Simulation summary

Formula, Symmetry, Method, Result
SnCdCs2Te4, #121, DFT-HSE06, computed minimum direct band gap 2.10 eV; computed electronic band gap Eg with SOC included 1.32 eV; computed Eg^dir (with SOC) 2.03 eV
Na2CaPuF8, I-4m2, r2SCAN+U, computed minimum direct band gap 2.51 eV; computed electronic band gap Eg with SOC included 2.39 eV